[r2SCAN] KTiTaO5 [C2/m, monoclinic]: formation energy = -3.05 eV/atom
[PBE] BSO4F [Cc, monoclinic]: formation energy = -1.72 eV/atom
[r2SCAN] HfIr5Be2 [P4/mmm, tetragonal]: formation energy = -0.68 eV/atom
[r2SCAN] TlCaHfF7 [Cmcm, orthorhombic]: formation energy = -3.74 eV/atom
[r2SCAN] Li2BeSiO4 [I-42m]: formation energy = -2.75 eV/atom
[PBEsol] Li2Ba6Cd2S9 [P3m1, trigonal]: formation energy = -1.65 eV/atom
[r2SCAN] Ba2Sr5I12 [P-3m1, trigonal]: formation energy = -1.84 eV/atom
[PBE0] BaLu2F8 [C2/m, monoclinic]: formation energy = -4.23 eV/atom